{"compound": "Rb2NaScBr6", "space_group": "Fm-3m", "method": "the RPA on the bulk modulus (on PBEsol's orbitals)", "random phase approximation (RPA) bulk modulus B [GPa]": 20}
{"compound": "beta-B6O", "method": "the RPA on the bulk modulus (on r²SCAN's orbitals)", "random phase approximation (RPA) bulk modulus B [GPa]": 232, "experimental value": "B6O (R-3m): bulk modulus = 221 GPa (ceramic, 298 K, with <1% B2O3, extrapolated to zero porosity)"}
{"compound": "CaLaScHfO6", "space_group": "P21", "method": "the RPA on the bulk modulus (on r²SCAN's orbitals)", "random phase approximation (RPA) bulk modulus B [GPa]": 169}
{"compound": "Ta-W compound Ta4W", "space_group": "I4/m, no. 87", "method": "the RPA on the bulk modulus (on r²SCAN's orbitals)", "random phase approximation (RPA) bulk modulus B [GPa]": 219}